formula & space group & case & functional & remark & result \\
\hline
Pb(OH)I & Pnma, no. 62 & fluorine substituting for oxygen & r²SCAN with HSE06 band edges & - & transition level above valence band (+1/-1) 2.35 eV; transition level below conduction band (+1/-1) 1.34 eV \\
(110) β-Sn surface & - & Sn-terminated, with Sn beneath & r2SCAN meta-GGA & - & outer atoms move out from slab middle (Sn) -0.01 Å \\
(100) InSbS surface & C2/m, no. 12 & S-terminated, with Sb beneath, from the bulk band edges & HSE06 hybrid DFT & - & ionization energy 5.25 eV \\
triclinic CaSi$_{2}$O$_{5}$ & - & aluminum substituting for silicon, 1a (0, 0, 0), allowed μ$_{i}$ giving the lowest defect ΔH$_{f}$ & r²SCAN with HSE06 band edges & further charges may be stable & formation energy with Fermi level at valence band top (charge 0) 0.89 eV; formation energy with Fermi level at valence band top (charge -1) 2.51 eV \\
NiCr$_{3}$(SO$_{4}$)$_{6}$ & R3, no. 146 & - & r2SCAN meta-GGA & - & net moment 0.18 μB/atom \\
TiO$_{2}$-B & - & fluorine substituting for oxygen, Wyck. 4i, x/a = 0.13, y/b = 0, z/c = 0.5 & r²SCAN with HSE06 band edges & further charges may be stable & transition level above valence band (+1/0) 3.85 eV; transition level below conduction band (+1/0) 0.53 eV \\
ErMoO$_{4}$Cl & C2/m, no. 12 & hydrogen at an interstitial site & r²SCAN with HSE06 band edges & - & unpaired electrons (charge +1) 0.00; unpaired electrons (charge 0) 1; unpaired electrons (charge -1) 0.00 \\
PrOBr & P4/nmm, no. 129 & magnesium substituting for praseodymium & r²SCAN+rVV10 with HSE06 band edges & - & unpaired electrons outside 4f shells (charge +1) 0.00; unpaired electrons outside 4f shells (charge 0) 1; unpaired electrons outside 4f shells (charge -1) 0.00 \\